Simulation summary

A S–Ge defect pair (SSi–GeSi) in diamond cubic Si (Fd3̄m, cubic) (+1 charge state, S = 1/2, near-C3v symmetry) was studied in DD-PBE0 on HSE06 geometries, where its total net spin on germanium atoms equals 0.29 electrons, its total net spin on sulfur atoms equals 0.05 electrons and its total net spin on silicon atoms equals 0.65 electrons.

Ge on Si's site next to S on O's site in α-quartz SiO2 (P3221) (charge -1, spin 1/2, about C1 symmetry) was studied in r2SCAN on HSE06 geometries (remark: a lower, rearranged state exists), where its total net spin on germanium atoms equals 0.39 electrons, its total net spin on oxygen atoms equals 0.28 electrons, its total net spin on sulfur atoms equals 0.31 electrons and its total net spin on silicon atoms equals 0.01 electrons.

Ta substituting for Si (TaSi) in zinc blende Si₀.₅Ge₀.₅ (an ordered alloy, charge 0, spin 1/2, about D2d symmetry) was studied in HSE06, where its total net spin on germanium atoms equals 0.10 electrons, its total net spin on silicon atoms equals 0.10 electrons and its total net spin on tantalum atoms equals 0.80 electrons.

A Si–Hf defect pair (SiGe–HfGe) in quartz-type GeO₂ (q = +1, S = 1/2, approximately C1 symmetry) was studied in r2SCAN on HSE06 geometries (remark: HSE06, which gave the structure, may spread the hole too far), where its total net spin on germanium atoms equals -0.01 electrons, its total net spin on hafnium atoms equals -0.02 electrons, its total net spin on oxygen atoms equals 1.04 electrons and its total net spin on silicon atoms equals -0.01 electrons.